DFT results

Task: estimate the PBEsol ΔSCF on r²SCAN+rVV10 geometries result for a C atom (in a molecule with no bond to the surface; bonded to N and 3 C; one of 2 alike) of intact adsorbed W(NtBu)2(NMe2)2 on SiO2(101) (α-cristobalite, single SiOH: 4.9 nm⁻²) (coverage 0.61 per nm²) (remark: not checked against measurements).
Answer: core-level C 1s binding-energy shift (relative to C bonded to N and 3 C in gaseous W(NtBu)2(NMe2)2) 0.25 eV

Task: estimate the PBEsol ΔSCF on r²SCAN+rVV10 geometries result for a C atom (in C3H10NSi; bonded to 3 H and Si; one of 3 alike) of reacted SiMe3(NHSiMe3) (split into C3H10NSi (on Hf) and C3H9Si (on O)) on clean monoclinic HfO2(001) surface (coverage 0.95 per nm²) (remark: not checked against measurements; the surface is metastable, as it has a lower form; other products may be lower).
Answer: core-level C 1s binding-energy shift (relative to C bonded to 3 H and Si in gaseous SiMe3(NHSiMe3)) -0.52 eV